Simulation summary

Task: estimate the r2SCAN+rVV10 result for GaN (wurtzite), Ca content 8.33% and Si content 8.33% of cation sites ((0001)-oriented film at 0% biaxial strain, single Ga$_{40}$Ca$_4$Si$_4$N$_{48}$ special quasirandom structure) (remark: not checked against measurements).
Answer: electromechanical coupling kt² 1.9 %

Q: What does r2SCAN give for wurtzite ZnO alloyed with Cd at 8.33% of the cation sites ((0001)-oriented film at -2% biaxial strain, single Zn$_{44}$Cd$_4$O$_{48}$ special quasirandom structure) (remark: not checked against measurements)?
A: The electromechanical coupling kt² is 5.1 %.

Q: What does LDA give for GaN (wurtzite), Mg content 12.5% and W content 4.17% of cation sites (0 GPa, Ga$_{40}$Mg$_6$W$_2$N$_{48}$ quasirandom supercell, single configuration) (remark: not checked against measurements)?
A: The electromechanical coupling kt² is 2.9 %.

Task: estimate the PBEsol result for GaN (wurtzite), Ca content 25% and Nb content 12.5% of cation sites (0 GPa, Ga$_{30}$Ca$_{12}$Nb$_6$N$_{48}$ quasirandom supercell, single configuration) (remark: not checked against measurements; functionals disagree widely).
Answer: electromechanical coupling kt² 0.9 %

Q: What does r2SCAN+rVV10 give for wurtzite-phase AlN in which arsenic occupies 2.08% of the anion positions (Al$_{48}$N$_{47}$As supercell, cell shape and volume relaxed to zero stress) (remark: this method missed its lab check)?
A: The electromechanical coupling kt² is 6.9 %.

Q: What does LDA give for wurtzite Al0.67Sc0.33N with Hf on 8.33% of the cation sites and C on 8.33% of the anion sites (stress-free, one quasi-random Al28Sc16Hf4C4N44 cell) (remark: the same calculation in r2SCAN+rVV10 missed its lab check)?
A: The electromechanical coupling kt² is 33.0 %.

Q: What does r2SCAN give for GaN (wurtzite), Ca content 16.7% and Si content 16.7% of cation sites ((0001)-oriented film at 0% biaxial strain, single Ga$_{32}$Ca$_8$Si$_8$N$_{48}$ special quasirandom structure) (remark: not checked against measurements)?
A: The electromechanical coupling kt² is 1.1 %.

Q: What does HSE06 give for wurtzite ZnO alloyed with Mn at 16.7% of the cation sites (0 GPa, Zn$_{40}$Mn$_8$O$_{48}$ quasirandom supercell, single configuration) (remark: not checked against measurements)?
A: The electromechanical coupling kt² is 7.6 %.